According to transition-state theory on r²SCAN+rVV10 (no better than guessing on published processes), the initial uptake of bis(cyclopentadienyl)ruthenium after the inhibitor pyridine (100 Pa; a layer with a one-molecule gap in each cell wherever it stays) on bare (100)-oriented TiN relative to amorphous Si3N4 with surface group densities of 4.3 nm⁻² for NH2 and 4.3 nm⁻² for NH (gas-phase precursor at a pressure of 10 Pa) (remark: this method missed its lab check on sticking probabilities; first steps on ideal surfaces, not a film's selectivity; one patch of a glass that a learned potential made; the limits are for a further step that takes 1 s or no time; the slab has a lower form; this approach missed its lab check on selectivity; uptake on TiN(100) is rough) has a lower end of the estimated range of log10 of the TiN(100) versus Si3N4 uptake-rate ratio at 150 °C of -5.5, a lower end of the estimated range of log10 of the TiN(100) versus Si3N4 uptake-rate ratio at 250 °C of -6.7, a lower end of the estimated range of log10 of the TiN(100) versus Si3N4 uptake-rate ratio at 350 °C of -6.5, an upper-bound log10 uptake-rate ratio TiN(100)/Si3N4 at 150 °C of 4.7, an upper-bound log10 uptake-rate ratio TiN(100)/Si3N4 at 250 °C of 4.0 and an upper-bound log10 uptake-rate ratio TiN(100)/Si3N4 at 350 °C of 3.5.